Calculations on Zr-site Nb adjacent to a missing O atom in monoclinic zirconium(IV) oxide [#14] (charge -2, spin 1/2, on the O site with 4 Zr at a mean 2.21 Å, about C1 symmetry, nucleus: Zr with 6 O at 2.11 to 2.24 Å, 3.12 Å from the atom with the most spin) with PBEsol on HSE06 geometries yield a Voronoi atomic spin population ρ of 0.042 electrons.
With hybrid DFT (HSE06), we obtain for Si-site Cd in α-quartz silicon(IV) oxide [#154] (charge -1, spin 1/2, about C1 symmetry, nucleus: O with 1 Si at 1.57 Å and 1 Cd at 2.05 Å, 2.97 Å from the atom with the most spin) a principal component of A(¹⁷O) with the smallest absolute value of -1.72 MHz, an oxygen-17 hyperfine interaction tensor eigenvalue with the middle absolute value of -1.86 MHz, a largest-magnitude principal value of the ¹⁷O hyperfine tensor of -17.6 MHz and a core spin-polarisation contribution to A_iso(¹⁷O) of 4.15 MHz.
With B3LYP-D4/C-PCM with no outer waters, we obtain for [Pb(C3H3O4)(H2O)3]+ in aqueous media (roughly square pyramidal, singlet, ligand bound by 2 carboxyl O, protonated at carboxyl O; ligand, in any protonation state: malonate) a shortest Pb–ligand bond distance among the carboxyl O donors of 2.438 Å, a greatest interatomic distance between lead and a carboxyl oxygen bonded to it of 2.698 Å, a shortest Pb–OH2 bond length of 2.550 Å and a maximum Pb–O distance to coordinated water of 2.627 Å.
With DFT (r2SCAN), we obtain for an O atom (bonded to 2 In and 1 Ga; 2.87 Å from the defect) at an O vacancy (charge +2; the missing O was bonded to 2 Ga and 2 Zn; nearest metals Ga at 2.1 Å, Zn at 2.2 Å, Zn at 2.3 Å, Ga at 2.4 Å and In at 3.4 Å) in amorphous phase of InGaZnO4 (3 K/ps quench) (remark: not checked against measurements; a learned potential made the glass; without the cell's charged background, about 0.2 eV higher per unit of positive charge; with the core hole its sign may differ) an initial-state O 1s core-level shift (CLS) from the mean O binding energy in the defect-free film of 0.05 eV and a ΔE_B(O 1s, initial state) with respect to the same site in the defect-free cell of 0.13 eV.